Calculated properties

Q: What does r2SCAN give for TiSi2 [Cmcm] (C49 structure, axes a < c < b, in shear on (010) along [100], other stresses relaxed)?
A: The modulus of rigidity at low strain is 120 GPa.